Compound, Space group, Case, Theory, Remark, Harmonic average of the effective mass of holes over crystal directions [mₑ]
Li2CaPbCl6, R3, -, DFT (LDA), -, 2.372
magnesium mercury zinc telluride MgHg2Zn3Te6, Pmm2, -, DFT (LDA), -, 0.124
NaCaHfNbO6, F-43m, -, DFT (r2SCAN), doubtful, 1.457
lithium zinc scandium oxide LiZn2ScO4, I-42m, -, DFT (r2SCAN), -, 2.722
cubic perovskite KTaO3, -, -, LDA (VWN), doubtful, 1.454
N3Cl, Cmc2_1, -, DFT (r2SCAN), doubtful, 6.116
CS2, Pbcn, at 6 GPa, EV93, -, 0.706
Al8P4As3Sb, P3m1, -, DFT (PBEsol), doubtful: the gap is so narrow that the bands may be inverted, 0.279
magnesium tin oxide Mg6SnO8, Fm-3m, +0.75% biaxial strain in the (001) plane, MS0, doubtful, 1.604
BeCd2SeTe2, Imm2, -, mBJ, doubtful, 0.708
RbBiSTe, R3m, -, WC, doubtful, 0.336
C10H4F3NO2S, P2_1/c, at 2 GPa, rVV10, doubtful, 4.534
C4H8N10O8, P-1, -, DFT (LDA), doubtful, 5.011
HZn2PS5, P-1, -, DFT (PBEsol), -, 1.088
trirutile MgTa2O6, -, -1.5% biaxial strain in the (001) plane, DFT (LDA), -, 1.821
C12H12N2Te2, P-1, at 1 GPa, r²SCAN+D3(BJ), -, 1.059
C10H4Cl2N2S, P-1, at 1.5 GPa, DFT (r2SCAN), doubtful, 1.428
ordered Ta1.5Nb0.5SnS6, P1, -, DFT (r2SCAN), -, 0.830
osmium oxide OsO4, I-42m, at 2 GPa, rSCAN, doubtful, 4.312
CsPbInBr5Cl, P1, at 1.5 GPa, PBEsol+D3, -, 1.383
C16H22O8, P-1, at 2 GPa, DFT (r2SCAN), -, 2.177
C5H5NO, P4_12_12, at 4 GPa, rVV10, -, 2.547
mercury thallium lead bromide HgTl2PbBr4, C2/m, -0.5% biaxial strain in the (100) plane, GLLB-SC, -, 0.583
C20H16Cl4Cu4P4, P-1, -, r²SCAN+D3(BJ), doubtful, 5.833